Computed values

a free-standing (101) film of 5 cation layers cut from tetragonal (P42/nmc) Hf0.5Zr0.5O2, indexed on a 3.6 × 3.6 × 5.2 Å cell, Hf and Zr in alternate planes, with 1 × (O replaced by 2 Cl) on each face per 45 Å² cell
functional: LDA on r2SCAN+rVV10 geometries
remark: not checked against measurements; the bare film is only metastable
formation energy of the Cl-substituted slab from the clean slab and HCl with loss of H₂O, per O replaced by 2 Cl (negative if favourable): -2.273 eV